Computed values

gold (100) surface, bare before adsorption, with 5.9 × 10¹⁴ I atoms/cm² adsorbed, removal of one surface atom as AuI3(g), 1.34 nm² slab cell; r2SCAN+rVV10 (remark: not checked against measurements; an upper bound); removal energy (at the easiest site found, with any ligands taken from the surface) 4.80 eV
a-TiO2(001) (a = anatase), initially bare, with 7.0 O per nm² each replaced by 2 F, removal of one surface atom as TiF4(g), 1.28 nm² slab cell; HSE06//r2SCAN+rVV10 (remark: not checked against measurements; an upper bound; the starting surface has a lower form); removal energy (at the easiest site found, with any ligands taken from the surface) 2.76 eV
rearranged form of amorphous Si3N4 with F and NH, after replacing 5.2 N per nm² by 3 F each, removal of one surface atom as SiF4(g), 1.16 nm² cell; RPBE//r2SCAN+rVV10 (remark: not checked against measurements; a rebuilt layer, which a real surface needn't reach; an upper bound; one patch of a glass that a learned potential made); removal energy (at the easiest site found, with any ligands taken from the surface) 1.06 eV
ruthenium (10-10) surface, bare before adsorption, with 2.2 × 10¹⁴ F atoms/cm² adsorbed, removal of one surface atom as Ru(g), 0.92 nm² slab cell; r2SCAN+rVV10 (remark: not checked against measurements; an upper bound; its electronic state is in doubt; not fully relaxed; r2SCAN+rVV10's magnetism here may be an artefact); removal energy (at the easiest site found, with any ligands taken from the surface) 7.90 eV
diamond(111), with one H on each top C atom, after adsorbing 1.1 HF per nm², removal of one surface atom as CF(g), 0.88 nm² slab cell; RPBE//r2SCAN+rVV10 (remark: not checked against measurements; a rebuilt layer, which a real surface needn't reach; an upper bound; this coverage is unstable against its neighbours, or a lower structure was missed); removal energy (at the easiest site found, with any ligands taken from the surface) 8.09 eV
bare ZrN(100) following sulfur adsorption, 14.3 × 10¹⁴ cm⁻² S added, removal of one surface atom as Zr(g), 0.84 nm² slab cell; rev-vdW-DF2//r2SCAN+rVV10 (remark: not checked against measurements; a rebuilt layer, which a real surface needn't reach; an upper bound; its electronic state is in doubt; the slab may be too thin); removal energy (at the easiest site found, with any ligands taken from the surface) 11.50 eV
initially bare Cu2O(111), after adsorbing 4.8 HBr per nm², removal of one surface atom as H2O(g), 1.24 nm² cell; rev-vdW-DF2//r2SCAN+rVV10 (remark: not checked against measurements; a rebuilt layer, which a real surface needn't reach; an upper bound); removal energy (at the easiest site found, with any ligands taken from the surface) 0.64 eV
initially bare GaN(10-10) surface at HBr coverage of 3.0 nm⁻², removal of one surface atom as NH3(g), 0.99 nm² slab cell; rev-vdW-DF2//r2SCAN+rVV10 (remark: not checked against measurements; an upper bound); removal energy (at the easiest site found, with any ligands taken from the surface) 5.33 eV
iridium (100) surface, bare before adsorption, with 13.6 × 10¹⁴ O atoms/cm² adsorbed, removal of one surface atom as Ir(g), 1.18 nm² slab cell; RPBE//r2SCAN+rVV10 (remark: not checked against measurements; an upper bound); removal energy (at the easiest site found, with any ligands taken from the surface) 8.28 eV
(111) surface of CoSi2, terminated by a Si-Co-Si trilayer and initially bare, after adsorbing 0.9 Br per square nanometre, removal of one surface atom as Co(g), 1.10 nm² slab cell; r2SCAN+rVV10 (remark: not checked against measurements; an upper bound); removal energy (at the easiest site found, with any ligands taken from the surface) 6.09 eV
4H-SiC(000-1), with one H on each top C atom, after adsorbing 12.2 H per nm², removal of one surface atom as SiH3(g), 0.98 nm² cell; RPBE//r2SCAN+rVV10 (remark: not checked against measurements; a rebuilt layer, which a real surface needn't reach; an upper bound; on the hexagonally stacked one of this polytype's two terraces); removal energy (at the easiest site found, with any ligands taken from the surface) 2.74 eV
Ge(100)-(2×1) passivated with one H per dimer atom (two per dimer) at an adsorbed HCl coverage of 3.1 per nm², removal of one surface atom as GeHCl2(g), 1.28 nm² slab cell; r2SCAN+rVV10 (remark: not checked against measurements; a rebuilt layer, which a real surface needn't reach; an upper bound); removal energy (at the easiest site found, with any ligands taken from the surface) 2.70 eV
tetragonal SrTiO3(001) (TiO2 termination), clean at the outset, carrying 9.9 adsorbed HF per nm², removal of one surface atom as H2O(g), 1.21 nm² slab cell; RPBE//r2SCAN+rVV10 (remark: not checked against measurements; a rebuilt layer, which a real surface needn't reach; an upper bound); removal energy (at the easiest site found, with any ligands taken from the surface) 0.10 eV
silver (111) surface, bare before adsorption, with 3.5 × 10¹⁴ F atoms/cm² adsorbed, removal of one surface atom as Ag(g), 0.86 nm² slab cell; rev-vdW-DF2//r2SCAN+rVV10 (remark: not checked against measurements; an upper bound); removal energy (at the easiest site found, with any ligands taken from the surface) 3.14 eV
hydrogen-terminated (100) surface of Si0.5Ge0.5 in the 2×1 reconstruction, each dimer atom singly capped, following adsorption of 19.6 oxygen atoms per square nanometer, removal of one surface atom as Si(g), 1.23 nm² slab cell; rev-vdW-DF2//r2SCAN+rVV10 (remark: not checked against measurements; a rebuilt layer, which a real surface needn't reach; an upper bound; one random arrangement of the alloy); removal energy (at the easiest site found, with any ligands taken from the surface) 7.89 eV
initially bare Rh(111), after adsorbing 5.4 I per nm², removal of one surface atom as Rh(g), 0.75 nm² cell; r2SCAN+rVV10 (remark: not checked against measurements; an upper bound; r2SCAN+rVV10's magnetism here may be an artefact); removal energy (at the easiest site found, with any ligands taken from the surface) 6.87 eV